First-principles data

Task: estimate the r2SCAN-D4//ωB97X-D3(BJ) result for dissociative electron ionisation of an isolated CF3OCF=CF2 molecule into F⁺, neutral CF2OCFCF2 and 2 outgoing electrons (parent molecule: perfluoro(methyl vinyl ether)).
Answer: thermodynamic threshold energy at 0 K 22.83 eV

Q: What does GGA-PBEsol give for GaPt2 (Pmma) (r2SCAN structure, axes b < c < a)?
A: The specific Sharvin conductance, (001) plane is 0.0980 ×10¹⁵ S/m², the specific Sharvin conductance, (100) plane is 0.123 ×10¹⁵ S/m², the specific Sharvin conductance, (010) plane is 0.154 ×10¹⁵ S/m², the specific Sharvin conductance, (110) plane is 0.156 ×10¹⁵ S/m², the specific Sharvin conductance, (101) plane is 0.105 ×10¹⁵ S/m² and the specific Sharvin conductance, (011) plane is 0.146 ×10¹⁵ S/m².